Computed values

We ran PBEsol on BaCa₈As₆ [#148] (with the lattice vectors of BaSr₈As₆) and found that its lowest optical phonon at the zone centre (negative if imaginary) is 30.96 cm⁻¹.
When ordered Ba₀.₂₅Ca₀.₇₅S [#65] (sheared by +3% between the [001] and [100] axes) is calculated with r2SCAN, the mean distance to the nearest neighbour is 2.860 Å, the shortest distance from Ba to its first shell of neighbours is 3.024 Å and the longest distance from Ba to its first shell of neighbours is 3.106 Å.